First-principles data

We ran PBEsol on a Pb_Sb center in trigonal Hf3Zr3AuSb2 (P31m) (1 in 6) and found that its ΔE_sub is 1.35 eV.